Within transition-state theory on optB88-vdW//r²SCAN+rVV10, the reaction [C4H7O2]* + Mo(CO)6 → [C4H7O2]Mo(CO)5* + CO at a full inhibitor layer of butanoic acid (bound by nPrCOOH + OH* → C4H7O2* + H2O; 3.4 per nm²) on amorphous SiO2 with 4.1 OH/nm² (A = 1.45 nm², P = 10 Pa) (remark: not checked against measurements; an unconfirmed saddle; one patch of a glass that a learned potential made; the slab has a lower form; with estimated vibrations) is found to have an Arrhenius activation energy of the surface reaction starting from the adsorbed state at 250 °C of 0.85 eV, a log10 of the rate constant from the adsorbed state in s⁻¹ at 250 °C of 4.6, a log10 of the rate constant of the reverse reaction in s⁻¹ at 250 °C of 11.6 and a log10 of the probability of reaction per gas-surface collision at 250 °C of -5.8.

Within transition-state theory on r²SCAN+rVV10, the reaction Ru(EtCp)2 → C14H17Ru* + H* (by C-H scission; Ru(EtCp)2 = bis(ethylcyclopentadienyl)ruthenium) at a full inhibitor layer of butylphosphonic acid (bound by BuPO3H2 + OH* → PC4H10O3* + H2O; 5.6 per nm²), less one molecule per cell, on Cu2O(100) with 5.6 bridging OH per nm² (a model of copper's native oxide) (1.43 nm² cell, gas at 10 Pa) (remark: not checked against measurements; a surface atom is drawn up, over an unknown barrier; from a constrained structure, not a true saddle; the reference layer relaxed to a lower form; with estimated vibrations) is found to have an Arrhenius activation energy of the surface reaction starting from the adsorbed state at 250 °C of 3.34 eV, a log10 of the pre-exponential factor for the reaction from the adsorbed state in s⁻¹ at 250 °C of 14.0, a log10 of the rate constant from the adsorbed state in s⁻¹ at 250 °C of -18.2 and a log10 of the probability of reaction per gas-surface collision at 250 °C of -30.4.

Within transition-state theory on r²SCAN+rVV10, the reaction [C4H9S]* + Ru(tmm)(CO)3 → [C4H9S]Ru(tmm)(CO)2* + CO (Ru(tmm)(CO)3 = tricarbonyl(trimethylenemethane)ruthenium) at a full inhibitor layer of butanethiol (bound by BuSH + OH* → C4H9S* + H2O; 5.2 per nm²), less one molecule per cell, on amorphous InGaZnO4 with 6.9 OH/nm² (A = 1.16 nm², P = 10 Pa) (remark: not checked against measurements; an unconfirmed saddle; one patch of a glass that a learned potential made; the slab has a lower form; with estimated vibrations) is found to have an Arrhenius activation energy of the surface reaction starting from the adsorbed state at 250 °C of 2.13 eV, a log10 of the pre-exponential factor for the reaction from the adsorbed state in s⁻¹ at 250 °C of 12.9, a log10 of the rate constant from the adsorbed state in s⁻¹ at 250 °C of -7.7, a log10 of the rate constant of the reverse reaction in s⁻¹ at 250 °C of 9.2 and a log10 of the probability of reaction per gas-surface collision at 250 °C of -21.6.

The reaction Si-H* + SiH3Cl → Si-Cl* + SiH4 on H-passivated Si(100)-2×1 with each dimer atom bonded to one H (A = 1.18 nm², P = 10 Pa) was studied in transition-state theory on ωB97M-V//r²SCAN+rVV10 (remark: r2SCAN+rVV10 missed its lab check on sticking probabilities), where its Arrhenius activation energy of the surface reaction starting from the adsorbed state at 250 °C equals 1.83 eV, its log10 of the rate constant from the adsorbed state in s⁻¹ at 250 °C equals -4.8, its log10 of the rate constant of the reverse reaction in s⁻¹ at 250 °C equals -5.3 and its log10 of the probability of reaction per gas-surface collision at 250 °C equals -17.9.

Within transition-state theory on HSE06-D3(BJ)//r²SCAN+rVV10, the reaction BuCCH → C6H9* + H* (by C-H scission, opening one of the surface's Si-N bonds; BuCCH = 1-hexyne) on a-Si3N4 with 4.3 NH2/nm² and 4.3 NH/nm² (A = 1.16 nm², P = 10 Pa) (remark: r2SCAN+rVV10 missed its lab check on sticking probabilities; its edge-sharing tetrahedra may be unusually reactive; one patch of a glass that a learned potential made; the slab has a lower form) is found to have an Arrhenius activation energy of the surface reaction starting from the adsorbed state at 250 °C of 1.56 eV, a log10 of the rate constant from the adsorbed state in s⁻¹ at 250 °C of -3.0, a log10 of the rate constant of the reverse reaction in s⁻¹ at 250 °C of 0.7 and a base-10 logarithm of the per-site forward rate in s⁻¹ at 250 °C, assuming no reverse reaction of -8.4.

Within transition-state theory on rev-vdW-DF2//r²SCAN+rVV10, the reaction hexyne → C6H9* + H* (by C-H scission; hexyne = 3-hexyne) on clean ruthenium (0001) surface (A = 1.01 nm², P = 10 Pa) (remark: this method missed its lab check on sticking probabilities) is found to have an Arrhenius activation energy of the surface reaction starting from the adsorbed state at 250 °C of 0.24 eV, a log10 of the rate constant from the adsorbed state in s⁻¹ at 250 °C of 10.8, a log10 of the rate constant of the reverse reaction in s⁻¹ at 250 °C of 7.3 and a log10 of the probability of reaction per gas-surface collision at 250 °C of 0.0.

Within transition-state theory on r²SCAN+rVV10, the reaction [C4H12NSi]* + Zr(NMe2)4 → NMe2* + [C4H12NSi]Zr(NMe2)3* (Zr(NMe2)4 = tetrakis(dimethylamido)zirconium) at a full inhibitor layer of bis(dimethylamino)dimethylsilane (bound by SiMe2(NMe2)2 → SiC4H12N* + C2H6N*; 1.1 per nm²) on bare TiN(100) (1.78 nm² cell, gas at 10 Pa) (remark: not checked against measurements; a higher saddle may lie on the way; from a constrained structure, not a true saddle; with estimated vibrations) is found to have an Arrhenius activation energy of the surface reaction starting from the adsorbed state at 250 °C of 2.73 eV, a log10 of the pre-exponential factor for the reaction from the adsorbed state in s⁻¹ at 250 °C of 7.4, a log10 of the rate constant from the adsorbed state in s⁻¹ at 250 °C of -18.8 and a base-10 logarithm of the per-site forward rate in s⁻¹ at 250 °C, assuming no reverse reaction of -26.4.

The reaction HfCp(OMe)3 → C8H13HfO3* + H* (by C-H scission; HfCp(OMe)3 = (cyclopentadienyl)trimethoxohafnium) at a full inhibitor layer of (dimethylamino)trimethylsilane (bound by SiMe3(NMe2) → SiC5H14N* + ½ H2; 2.0 per nm²) on bare W(110) (1.48 nm² cell, gas at 10 Pa) was studied in transition-state theory on r²SCAN+rVV10 (remark: not checked against measurements; the inhibitors move aside, over an unknown barrier; with estimated vibrations), where its Arrhenius activation energy of the surface reaction starting from the adsorbed state at 250 °C equals 0.76 eV, its log10 of the pre-exponential factor for the reaction from the adsorbed state in s⁻¹ at 250 °C equals 7.1, its log10 of the rate constant from the adsorbed state in s⁻¹ at 250 °C equals -0.3, its log10 of the rate constant of the reverse reaction in s⁻¹ at 250 °C equals -0.2 and its log10 of the probability of reaction per gas-surface collision at 250 °C equals -13.0.

The reaction [C5H7O2]* + Ru(tmm)(CO)3 → [C5H7O2]Ru(tmm)(CO)2* + CO (Ru(tmm)(CO)3 = tricarbonyl(trimethylenemethane)ruthenium) at a full inhibitor layer of acetylacetone (enol) (bound by Hacac + OH* → C5H7O2* + H2O; 3.3 per nm²) on amorphous HfO2 with 6.7 OH/nm² (A = 1.19 nm², P = 10 Pa) was studied in transition-state theory on optB88-vdW//r²SCAN+rVV10 (remark: not checked against measurements; one patch of a glass that a learned potential made; with estimated vibrations), where its Arrhenius activation energy of the surface reaction starting from the adsorbed state at 250 °C equals 2.18 eV, its log10 of the rate constant from the adsorbed state in s⁻¹ at 250 °C equals -7.8, its log10 of the rate constant of the reverse reaction in s⁻¹ at 250 °C equals 8.8 and its log10 of the probability of reaction per gas-surface collision at 250 °C equals -19.5.

Within transition-state theory on optB88-vdW//r²SCAN+rVV10, the reaction AlMe2(OiPr) → AlMe(OiPr)* + Me* (AlMe2(OiPr) = isopropoxodimethylaluminium) at a full inhibitor layer of acetylacetone (enol) (bound by Hacac → C5H7O2* + ½ H2; 2.7 per nm²), less one molecule per cell, on bare Cu(111) (1.48 nm² cell, gas at 10 Pa) (remark: not checked against measurements; a lower path may exist; from a constrained structure, not a true saddle; the inhibitors move aside, over an unknown barrier; with estimated vibrations) is found to have an Arrhenius activation energy of the surface reaction starting from the adsorbed state at 250 °C of 1.12 eV, a log10 of the rate constant from the adsorbed state in s⁻¹ at 250 °C of 2.3, a log10 of the rate constant of the reverse reaction in s⁻¹ at 250 °C of 10.6 and a base-10 logarithm of the per-site forward rate in s⁻¹ at 250 °C, assuming no reverse reaction of 2.3.

The reaction Ru(tmm)(CO)3 → Ru(tmm)(CO)2* + CO* (Ru(tmm)(CO)3 = tricarbonyl(trimethylenemethane)ruthenium) at a full inhibitor layer of butanethiol (bound by BuSH → C4H9S* + ½ H2; 5.4 per nm²) on clean platinum (111) surface (A = 1.67 nm², P = 10 Pa) was studied in transition-state theory on rev-vdW-DF2//r²SCAN+rVV10 (remark: not checked against measurements; from a constrained structure, not a true saddle; with estimated vibrations), where its Arrhenius activation energy of the surface reaction starting from the adsorbed state at 250 °C equals 3.86 eV, its log10 of the rate constant from the adsorbed state in s⁻¹ at 250 °C equals -25.4 and its log10 of the probability of reaction per gas-surface collision at 250 °C equals -40.8.

The reaction MoO2(acac)2 → MoO2(acac)* + acac* (MoO2(acac)2 = bis(acetylacetonato)dioxomolybdenum) on amorphous TiO2 with 4.1 OH/nm² (A = 1.46 nm², P = 10 Pa) was studied in transition-state theory on rev-vdW-DF2//r²SCAN+rVV10 (remark: this method missed its lab check on sticking probabilities; a higher saddle may lie on the way; a lower, reacted state exists; an unconfirmed saddle; an upper limit; one patch of a glass that a learned potential made), where its Arrhenius activation energy of the surface reaction starting from the adsorbed state at 250 °C equals 0.69 eV, its log10 of the rate constant from the adsorbed state in s⁻¹ at 250 °C equals 5.5, its log10 of the rate constant of the reverse reaction in s⁻¹ at 250 °C equals 5.5 and its base-10 logarithm of the per-site forward rate in s⁻¹ at 250 °C, assuming no reverse reaction equals 2.6.

Within transition-state theory on HSE06-D3(BJ)//r²SCAN+rVV10, the reaction Mo(MeCp)(CO)2(NO) → Mo(MeCp)(CO)(NO)* + CO (Mo(MeCp)(CO)2(NO) = dicarbonyl(methylcyclopentadienyl)(nitrosyl)molybdenum) at a full inhibitor layer of bis(dimethylamino)dimethylsilane (bound by SiMe2(NMe2)2 + H* → SiC4H12N* + C2H7N; 1.8 per nm²), less one molecule per cell, on amorphous Al2O3 with 7.2 OH/nm² (A = 1.11 nm², P = 10 Pa) (remark: not checked against measurements; an unconfirmed saddle; one patch of a glass that a learned potential made; the slab has a lower form; with estimated vibrations) is found to have an Arrhenius activation energy of the surface reaction starting from the adsorbed state at 250 °C of 1.43 eV, a log10 of the rate constant from the adsorbed state in s⁻¹ at 250 °C of -0.7, a log10 of the rate constant of the reverse reaction in s⁻¹ at 250 °C of 4.3 and a log10 of the probability of reaction per gas-surface collision at 250 °C of -9.8.

The reaction Si-H* + BuSH → Si-SBu* + H2 (BuSH = butanethiol) on H-covered Si0.5Ge0.5(100)-(2×1) in which both atoms of every dimer carry one H each (A = 1.22 nm², P = 10 Pa) was studied in transition-state theory on optB88-vdW//r²SCAN+rVV10 (remark: r2SCAN+rVV10 missed its lab check on sticking probabilities; one random arrangement of the alloy), where its Arrhenius activation energy of the surface reaction starting from the adsorbed state at 250 °C equals 1.44 eV, its log10 of the rate constant from the adsorbed state in s⁻¹ at 250 °C equals -1.9, its log10 of the rate constant of the reverse reaction in s⁻¹ at 250 °C equals -9.2 and its log10 of the probability of reaction per gas-surface collision at 250 °C equals -14.7.

Within transition-state theory on r²SCAN+rVV10, the reaction HfCl4 → HfCl3* + Cl* on clean cobalt (0001) surface (A = 0.84 nm², P = 10 Pa) (remark: this method missed its lab check on sticking probabilities) is found to have an Arrhenius activation energy of the surface reaction starting from the adsorbed state at 250 °C of 0.13 eV, a log10 of the pre-exponential factor for the reaction from the adsorbed state in s⁻¹ at 250 °C of 12.3, a log10 of the rate constant from the adsorbed state in s⁻¹ at 250 °C of 11.1, a log10 of the rate constant of the reverse reaction in s⁻¹ at 250 °C of 10.4 and a base-10 logarithm of the per-site forward rate in s⁻¹ at 250 °C, assuming no reverse reaction of 4.1.

The reaction O-H* + MoF6 → O-MoF5* + HF on amorphous Ta2O5 with 4.7 OH/nm² (A = 1.27 nm², P = 10 Pa) was studied in transition-state theory on r²SCAN+rVV10 (remark: this method missed its lab check on sticking probabilities; a lower path may exist; a proton moves first, over the path's highest saddle; includes a surface proton's move; one patch of a glass that a learned potential made; other bonds change too; the slab has a lower form), where its Arrhenius activation energy of the surface reaction starting from the adsorbed state at 250 °C equals 0.09 eV, its log10 of the pre-exponential factor for the reaction from the adsorbed state in s⁻¹ at 250 °C equals 13.1 and its log10 of the rate constant from the adsorbed state in s⁻¹ at 250 °C equals 12.2.

The reaction [C4H10O3P]H* + HfCl4 → [C4H10O3P]HfCl3* + HCl at a full inhibitor layer of butylphosphonic acid (bound by BuPO3H2 + OH* → PC4H10O3* + H2O; 4.5 per nm²) on m-ZrO2(-111) hydroxylated with 4.5 bridging OH nm⁻² (A = 1.33 nm², P = 10 Pa) was studied in transition-state theory on r²SCAN+rVV10 (remark: not checked against measurements; an unconfirmed saddle; the reference layer relaxed to a lower form; with estimated vibrations), where its Arrhenius activation energy of the surface reaction starting from the adsorbed state at 250 °C equals 1.44 eV, its log10 of the pre-exponential factor for the reaction from the adsorbed state in s⁻¹ at 250 °C equals 13.1, its log10 of the rate constant from the adsorbed state in s⁻¹ at 250 °C equals -0.8 and its log10 of the probability of reaction per gas-surface collision at 250 °C equals -5.8.

The reaction AcOH → C2H3O* + O* + H* (in which further bonds part too; AcOH = acetic acid) on clean molybdenum (110) surface (A = 1.12 nm², P = 10 Pa) was studied in transition-state theory on r²SCAN+rVV10 (remark: this method missed its lab check on sticking probabilities; the adsorbed molecule has a nearly broken bond), where its Arrhenius activation energy of the surface reaction starting from the adsorbed state at 250 °C equals 0.37 eV, its log10 of the pre-exponential factor for the reaction from the adsorbed state in s⁻¹ at 250 °C equals 13.1 and its log10 of the rate constant from the adsorbed state in s⁻¹ at 250 °C equals 9.6.

Within transition-state theory on rev-vdW-DF2//r²SCAN+rVV10, the reaction O-H* + Ge2H6 → O-GeH2(GeH3)* + H2 on a-Si2N2O with mixed termination (1.7 NH2 + 3.4 OH + 3.4 NH per nm²) (A = 1.18 nm², P = 10 Pa) (remark: this method missed its lab check on sticking probabilities; its edge-sharing tetrahedra may be unusually reactive; one patch of a glass that a learned potential made; the slab has a lower form; with estimated vibrations) is found to have an Arrhenius activation energy of the surface reaction starting from the adsorbed state at 250 °C of 1.56 eV, a log10 of the rate constant from the adsorbed state in s⁻¹ at 250 °C of -3.9, a log10 of the rate constant of the reverse reaction in s⁻¹ at 250 °C of -1.1 and a log10 of the probability of reaction per gas-surface collision at 250 °C of -16.9.